compound & space group & case & method & remark & result \\
\hline
AlAs (aluminum arsenide) & F$\bar{4}$3m & in shear on (110) along [001], other stresses relaxed & r2SCAN meta-GGA & this method missed its lab check; the crystal gives way abruptly & τ$_{ideal}$ (true shear stress, first peak) 16.0 GPa \\
AlN (aluminum nitride) & P6$_{3}$mc & ordered Bi-for-N substitution (1 per 8 N sites), wurtzite structure, neutral Al8N7Bi cell of symmetry P3m1, in shear on (10-10) along [-12-10], other stresses relaxed & DFT (PBEsol) & not checked against measurements; earlier instabilities weren't tested & τ$_{ideal}$ (true shear stress, first peak) 8.15 GPa; engineering shear strain at peak shear stress 19.2 %; relative change in ideal shear strength τ$_{max}$ vs. the pure host -51.5 % \\